CdI2-type SiS2, (0001) slab, S termination above Si, from the bulk band edges
functional: HSE06
electron affinity: 4.81 eV

Dy3InS6 (space group Pnnm), (010) surface, ending in Dy over S and S, from the bulk band edges
functional: HSE06
remark: 4f levels left out
electron affinity: 3.62 eV

tetragonal Cu2MgGeSe4 (space group I-42m), (101) slab, half a plane of Mg termination above Se, from the bulk band edges
functional: HSE06
electron affinity: 4.58 eV

DyAgSe2 (space group P212121), (010) surface, ending in Se over Se and DyAg, from the bulk band edges
functional: HSE06
remark: 4f levels left out
electron affinity: 4.31 eV

monoclinic Cu2HgSiTe3S (space group Cm), (11-1) slab, half a plane of Hg termination above S, from the bulk band edges
functional: HSE06
electron affinity: 4.25 eV

hexagonal Na3Sr3GaP4 (space group P63mc), (10-10) slab, Sr termination above 2 Na, from the bulk band edges
functional: HSE06
electron affinity: 1.11 eV

orthorhombic PbZrO3 (space group Pbam), (010) slab, 2 O termination above O, from the bulk band edges
functional: r²SCAN
electron affinity: 2.21 eV

Al2SiTe (space group I-42d), (101) surface, ending in half a plane of Al over Te, from the bulk band edges
functional: r²SCAN+rVV10
electron affinity: 3.72 eV

LaCoB3O7 (space group Cmme), (221) surface, ending in 2 O over B, from the bulk band edges
functional: r²SCAN+U
electron affinity: 2.95 eV

triclinic K2SnSe3 (space group P-1), (001) slab, Se termination above K, from the bulk band edges
functional: HSE06
electron affinity: 2.76 eV

cubic GdPtSb (space group F-43m), (111) slab, Gd termination above Pt, from the bulk band edges
functional: HSE06
electron affinity: 2.02 eV

triclinic AgBiFe2O6(O2) (space group P1), (111) slab, O termination above half a plane of O and FeO, from the bulk band edges
functional: r²SCAN
electron affinity: 5.37 eV

tetragonal BaHo2PdO5 (space group P4/mbm), (110) slab, half a plane of Ba2O2 termination above Ho, from the bulk band edges
functional: r²SCAN
remark: 4f levels left out
electron affinity: 0.82 eV

orthorhombic perovskite YScO3, (001) slab, 2 O termination above O, from the bulk band edges
functional: r²SCAN
electron affinity: 1.04 eV

trigonal MnInGaF6 (space group P312), (2-1-14) slab, 2 F (out of MnInGaF4) termination above F, MnInGaF2 (out of MnInGaF4) and F, from the bulk band edges
functional: r²SCAN+U
electron affinity: 2.95 eV

cubic Zn4TeSe3 (space group P-43m), (100) slab, half a plane of Zn termination above 2 Se, from the bulk band edges
functional: r²SCAN+rVV10
electron affinity: 3.95 eV

monoclinic Ba4ErRu3O12 (space group Cm), (010) slab, half a plane of O termination above half a plane of O and Ba4ErRu3O4, from the bulk band edges
functional: r²SCAN
remark: 4f levels left out
electron affinity: 4.45 eV

Y2Cu2O5 (space group Pnma), (010) surface, ending in Y over 2 O, from the bulk band edges
functional: r²SCAN
electron affinity: 2.74 eV

RbOH (space group Cmc21), (010) surface, ending in H over O, from the bulk band edges
functional: r²SCAN
electron affinity: -0.44 eV

tetragonal Cu4SiP8 (space group I41/a), (110) slab, Cu termination above P, Cu and P, from the bulk band edges
functional: r²SCAN
electron affinity: 4.21 eV

hexagonal Ba2InAlO5 (space group P63/mmc), (10-10) slab, half a plane of O termination above Ba3In2O2, 4 O and Ba2Al4O4, from the bulk band edges
functional: r²SCAN
electron affinity: 2.84 eV

monoclinic MnP2O6 (space group C2/c), (11-1) slab, O (out of P2O2) termination above P (out of PO), O (out of MnO), O, O and 2 O, from the bulk band edges
functional: r²SCAN+U
electron affinity: 3.72 eV

trigonal KCdZn2(BO3)2F (space group P-31c), (0001) slab, KF termination above Zn, from the bulk band edges
functional: r²SCAN
electron affinity: 1.62 eV

orthorhombic Cd2ZnSe2S (space group Cmc21), (310) slab, CdSe termination above CdZnSeS, from the bulk band edges
functional: HSE06
electron affinity: 4.39 eV

dolomite (CaMg(CO3)2), (0001) slab, half a plane of Ca termination above CO3, from the bulk band edges
functional: r²SCAN
electron affinity: 0.26 eV

tetragonal HgCdTe2 (space group P-4m2), (100) slab, HgTe termination above CdTe, from the bulk band edges
functional: HSE06
electron affinity: 4.83 eV

Zr2Ru3Sb2 (space group R3m), (01-15) surface, ending in Sb over Ru, from the bulk band edges
functional: r²SCAN
electron affinity: 3.35 eV

orthorhombic SrY2O4 (space group Cmcm), (130) slab, SrO termination above 2 O, from the bulk band edges
functional: HSE06
electron affinity: 0.61 eV

orthorhombic GaVO4 (space group Cmcm), (010) slab, half a plane of Ga termination above 2 O, from the bulk band edges
functional: r²SCAN
electron affinity: 5.23 eV

hexagonal La3FeSiS7 (space group P63), (10-11) slab, half a plane of S termination above LaS, from the bulk band edges
functional: HSE06
electron affinity: 3.53 eV

monoclinic Hg2ZnTe3 (space group Cc), (010) slab, HgZnTe termination above Te, from the bulk band edges
functional: HSE06
electron affinity: 4.71 eV

GdOCl (space group P4/nmm), (001) surface, ending in Cl over Gd, from the bulk band edges
functional: HSE06
electron affinity: 2.13 eV